ZnAl$_2$GeN$_4$ [Pm] by HSE06@PBE => theoretical band gap 3.06 eV
C$_{26}$H$_{10}$N$_4$ [P$\bar{1}$], at 2 GPa by HSE06+D3(BJ) (remark: doubtful: differences from other cells or methods may come from unequal k-meshes, smearings or other settings) => theoretical band gap 0.89 eV
C$_4$H$_{20}$B$_4$Cl$_2$N$_2$O$_6$ [P$\bar{1}$], +1.6% [010] uniaxial strain by DD-RSH-CAM => theoretical band gap 8.29 eV
TiGeO$_4$ [C2/m] by SCAN => theoretical band gap 3.11 eV
SnB$_2$ZrO$_6$ [R$\bar{3}$], lattice parameters set to SnB$_2$TiO$_6$ values by hybrid DFT (HSE06) => theoretical band gap 3.97 eV
rubidium uranate [I4/mmm] by LDA+SOC => theoretical band gap 1.31 eV
wurtzite-kesterite Ag$_2$ZnSiS$_4$ by hybrid DFT (HSE06) => theoretical band gap 2.97 eV [lab value: band gap = 3.28 eV (monoclinic, direct)]
CaLaCo$_4$Ge$_4$ [P4/mmm] by PBEsol+DMFT => theoretical band gap 0.00 eV